Computed values

beta-LiPb (Pm-3m)
functional: r2SCAN+rVV10, with faces that PET-OMat relaxed and DFT didn't
E_form (5 nm NP, MLFF-only slab relaxation): -0.238 eV per atom

delafossite copper tantalum nitride
functional: r2SCAN+rVV10
D_calc: 9.21 g cm⁻³
energy relative to competing phases: 145 meV per atom
E_coh per atom: 6.25 eV per atom

MgGaAlTe4 (No. 82)
functional: r2SCAN+rVV10
mean atomic volume: 32 Å3/atom

Li2BeS2 (No. 115), point defect P_S
functional: the study of a defect (r2SCAN+rVV10, against HSE06's band edges)
ΔHf of the defect at EF = E_VBM + Eg/2 in its most favorable growth limit: 0.92 eV

K2ZnS2 (No. 72)
functional: r2SCAN
D_calc: 2.63 g cm⁻³
energy relative to competing phases: -48 meV per atom
E_coh per atom: 3.09 eV per atom

SiO2: α-quartz with 1 C, 1 Na and 1 O added, in charge state +1, structure 00f8c6
functional: r2SCAN
energy change from the start: -0.19 eV

MgIrSn (No. 129)
functional: r2SCAN
D_calc: 8.90 g cm⁻³
E_coh per atom: 4.32 eV per atom
DOS at EF: 0.486 per eV per atom

Ni21Sn2P6 (Fm-3m)
functional: r2SCAN
magnetic moment per atom: 0.0 μB/atom

scheelite strontium tungstate(101) slab
functional: r2SCAN+rVV10
surface energy per unit area: 0.8 J m⁻²

CsPd2TlGe2 (P4mm)
functional: r2SCAN+rVV10
formation energy: -0.3 eV per atom

LiLu2Ru(100) slab (No. 225), alternate slab termination
functional: r2SCAN
surface energy per unit area: 1.4 J m⁻²

ThFe2Si2(103) slab (No. 139), spin polarization neglected
functional: PBE
work function: 3.9 eV

Mg3PN (No. 62)
functional: HSE06
computed band-gap energy: 2.4 eV

ThAu2(10-11) slab (No. 191)
functional: r2SCAN
work function: 3.5 eV

NC–Si–Si–F dimers at +1.5% strain
functional: r2SCAN ΔSCF with a full core hole
Si 2p core-level shift of the right atom: 0.94 eV

Al-doped 4H-SiC (10^18 cm⁻³) grown at 1900 °C with an anion share of 0.8
functional: r2SCAN
log10 of the p-type carrier density in 1/cm³: 17.45
thermal ionisation energy of the acceptor: 0.160 eV
log10 of the compensating charge concentration in cm⁻³: 12.69
dopant chemical potential relative to saturation: -1.66 eV

CaSn2P2 (No. 166)
functional: a learned potential, on slabs that it relaxed and DFT didn't
area-weighted surface energy of the Wulff shape (MLIP-relaxed slabs, no DFT relaxation): 0.45 J m⁻²
surface area share of the dominant form in the equilibrium morphology (slabs relaxed by ML potential, not DFT): 42 %
Wulff shape flatness (MLIP-relaxed slabs, no DFT relaxation): 1.64
elongation of the equilibrium crystal shape from slabs relaxed with a machine-learned potential rather than DFT: 1
ECS sphericity from MLFF-relaxed slabs without DFT relaxation: 0.84

calcite LuBO3 (R-3c)
functional: r2SCAN
formation energy: -3.3 eV per atom

Hf2Al(110) slab (No. 140)
functional: r2SCAN
surface energy per unit area: 2.1 J m⁻²

cubic gallium phosphide
functional: r2SCAN+rVV10
D_calc: 4.16 g cm⁻³
energy relative to competing phases: -438 meV per atom
E_coh per atom: 3.80 eV per atom
observed: density = 4.13 g/cm³ (zincblende, 300 K), cohesive energy = 3.56 eV per atom

Mg2OsH6 (No. 164)
functional: r2SCAN
magnetic moment per atom: 0.0 μB/atom

BaPt2 (Fd-3m)
functional: PBE
magnetic moment per atom: 0.0 μB/atom

β-sulfur trioxide
functional: r2SCAN
D_calc: 2.39 g cm⁻³
energy relative to competing phases: -186 meV per atom
E_coh per atom: 3.99 eV per atom
observed: density = 2.42 g/cm³ (asbestos-like form); SO3 (phase not stated): cohesive energy = 1480.8 kJ/mol, or 3.8369 eV per atom (298 K)

Li4ZnBeO4 (No. 23)
functional: r2SCAN
computed band-gap energy: 4.1 eV